Computed values

[DFT-PBEsol] tetragonal ordered YAs0.125P0.375Sb0.5 (I4/mmm, no. 139): DOS within ~0.4 eV of EF = 0.143 states/eV per atom
[TASK] HfTa2TiO8 (P2/m): DOS within ~0.4 eV of EF = 0.239 states/eV per atom, near-EF spin polarization = 96.95 %, largest atomic spin magnetic moment = 0.994 μB
[DFT-PBEsol] trigonal Sr3NiSb2O9 (P-3m1, no. 164): DOS within ~0.4 eV of EF = 0.282 states/eV per atom, near-EF spin polarization = -53.59 %, largest atomic spin magnetic moment = 1.542 μB
[DFT-r2SCAN] In3S4 (Fd-3m), +1% biaxial strain in the (001) plane: DOS within ~0.4 eV of EF = 0.331 states/eV per atom, mean in-plane stress (negative in compression) = 0.500 GPa